orthorhombic ordered Ba₀.₅Ca₀.₅O in Pnma, substitutional Y on the Ba site, 1 out of 8; PET-OMat-S+D3(BJ) (machine-learned potential); energy of substitution -0.72 eV